LaAlH6 (space group R-3m) was studied in r2SCAN (remark: has imaginary modes; without LO-TO splitting), where its top optical phonon equals 1685 cm-1.
Within r2SCAN, CaRhF₆ (space group P312, trigonal) (remark: without LO-TO splitting) is found to have a top optical phonon of 611 cm-1.
Within r2SCAN, TlSc₃(BO₃)₄ (space group R32, rhombohedral) (remark: without LO-TO splitting) is found to have a top optical phonon of 1312 cm-1.
Within r2SCAN, In(SeO₄)F (space group C2/m, monoclinic) (remark: has imaginary modes; without LO-TO splitting) is found to have a top optical phonon of 946 cm-1.
Within r²SCAN+U, chromium niobate (space group I4₁md, tetragonal) (remark: without LO-TO splitting) is found to have a top optical phonon of 828 cm-1.
Within r2SCAN, TlHP₂O₇ (space group P2₁/c, monoclinic) (remark: without LO-TO splitting) is found to have a top optical phonon of 3425 cm-1.
aluminum orthovanadate (space group P6₃mc, hexagonal) was studied in r2SCAN (remark: has imaginary modes; without LO-TO splitting), where its top optical phonon equals 1077 cm-1.
Ba₂SiSe₅ (space group Cm, monoclinic) was studied in r²SCAN+rVV10 (remark: without LO-TO splitting), where its top optical phonon equals 464 cm-1.
Mg₂Cr₃VS₈ (space group R3̄m, rhombohedral) was studied in r2SCAN (remark: without LO-TO splitting), where its top optical phonon equals 383 cm-1.
Within r²SCAN+U, Sr₂FeO₃F (space group P4/nmm, tetragonal) (remark: without LO-TO splitting) is found to have a top optical phonon of 625 cm-1.
Sn₃BrF₅ (space group P2₁/c, monoclinic) was studied in r2SCAN (remark: without LO-TO splitting), where its top optical phonon equals 477 cm-1.
Within r2SCAN, ZnBeS₂ (space group P4̄m2, tetragonal) (remark: without LO-TO splitting) is found to have a top optical phonon of 562 cm-1.
Au2O(SeO3)2 (space group Pba2) was studied in r²SCAN+rVV10 (remark: without LO-TO splitting), where its top optical phonon equals 804 cm-1.
Zr₃O₃N₂ (space group Cm, monoclinic) was studied in r2SCAN (remark: without LO-TO splitting), where its top optical phonon equals 728 cm-1.
CuBSeS (space group Cc) was studied in r2SCAN (remark: without LO-TO splitting), where its top optical phonon equals 630 cm-1.
Zr5TaSi4 (space group P4/m) was studied in r2SCAN (remark: without LO-TO splitting), where its top optical phonon equals 419 cm-1.